The recoil ejection of N from the surface of AlN(10-10) surface without adsorbates (kick 50° from the outward normal at a random open azimuth to the N atom, which has 3 N-Al bonds to the surface and is outermost, 0.93 nm² cell at 0 K, one trajectory after a recoil of 10.58 eV) was studied in r²SCAN molecular dynamics, where its potential energy gained by the system at time 7.17 fs equals 3.42 eV, its potential energy gained by the system at time 14.41 fs equals 6.35 eV, its potential energy gained by the system at time 24.37 fs equals 7.84 eV, its potential energy gained by the system at time 34.81 fs equals 8.48 eV, its potential energy gained by the system at time 49.42 fs equals 9.08 eV and its potential energy gained by the system at time 66.58 fs equals 9.21 eV.